Calculated properties

K<sub>2</sub>Hf<sub>2</sub>O<sub>5</sub> in Pnna, no. 52, under biaxial strain of -2.25% in the (001) plane, other dimensions fixed | PET-MAD-S 1.6 (machine-learned potential) | energy difference ΔE with respect to the unstrained lattice 13.70 meV per atom | mean in-plane stress σ<sub>∥</sub> (positive = tensile) -6.802 GPa
Y<sub>3</sub>NbO<sub>7</sub> in Cmmm, no. 65, at a pressure of 20 GPa | PET-MAD-S 1.6 (machine-learned potential) | atomic volume 12 Å³/atom
anhydrite II (CaSO<sub>4</sub>), biaxial ε<sub>∥</sub> = -1.6%, (001) plane | GGA-PBEsol | hole eff. mass (directional harmonic avg.) 3.292 m_e | energy difference ΔE with respect to the unstrained lattice 4.190 meV per atom | mean in-plane stress σ<sub>∥</sub> (positive = tensile) -2.947 GPa
Ti<sub>3</sub>Mo<sub>2</sub>Cu<sub>5</sub> in P3m1, no. 156, at a pressure of 15 GPa | r2SCAN meta-GGA | unit-cell edge length a 2.623 Å | lattice parameter c 21.85 Å | mass per unit volume 8.332 g/cc | avg. NN distance r<sub>NN</sub> 2.554 Å | shortest Cu nearest-neighbour distance 2.443 Å | maximum first-shell bond length around copper 2.661 Å